DFT (r2SCAN) predicts that Co2Pd3 (space group I4/mmm) has a mean atomic volume of 13.5 Å³/atom.
DFT (r2SCAN) predicts that tetragonal CoPd2Au4Zn5 (space group #123) has a net magnetization of 0.00 μB/atom.
r²SCAN+rVV10 gives In2SbSe5 (space group P-3m1) a computed minimum direct energy gap of 0.38 eV.
DFT (r2SCAN) gives orthorhombic YMnB2 (space group #62) a ρ of 5.51 g/cc, a formation energy ΔE_cp relative to the most competing phases of 46 meV/atom, an E_coh of 5.40 eV per atom and a density of states at the Fermi level of 0.08 per eV per atom.
r²SCAN+rVV10 predicts that cubic Y2ZnSe4 (space group #227) has a ρ of 5.00 g/cc and an E_coh of 4.78 eV per atom.
DFT (r2SCAN) predicts that monoclinic ZnGa2O2 (space group #14) has a ΔH_f of -1.38 eV per atom.
r²SCAN+rVV10 gives monoclinic InGaSe3 (space group #9) a ΔH_f of -0.69 eV per atom.
r²SCANh predicts that monoclinic CaAl2S4 (space group #7) has a net magnetization of 0.00 μB/atom.
DFT (r2SCAN) predicts that monoclinic WB2O5 (space group #14) has a ΔH_f of -2.13 eV per atom.
r²SCAN+rVV10 predicts that triclinic CoGa2Se3 (space group #2) has a net magnetization of 0.00 μB/atom.
r²SCAN+rVV10 gives orthorhombic YMnTe3 (space group #63) a ρ of 6.39 g/cc, a formation energy ΔE_cp relative to the most competing phases of 43 meV/atom, an E_coh of 4.10 eV per atom and a density of states at the Fermi level of 0.35 per eV per atom.
PBEsol+DMFT at 600 K with a fixed double counting gives Co4NiIr5 (space group P2/c) (double counting: fixed, bands: pbesol, kelvin: 600) a DMFT magnetic-ion character of the band-edge states (lesser of the two edge values, 0 if there is no gap or a broad band defines it) of 0.00 %.
DFT (r2SCAN) gives the (101) surface of SiCO4 (space group I-4) a surface formation energy of 1.05 J/m2.
DFT (r2SCAN) gives trigonal Zr2OsIrSb (space group #156) a compression modulus of 176 GPa.
DFT (r2SCAN) gives the cubic Fe9Rh4Pd3(211) surface (space group #221) a surface formation energy of 2.06 J/m2.
DFT (r2SCAN) gives the monoclinic GeSe2S(100) surface (space group #14) a surface formation energy of 0.04 J/m2.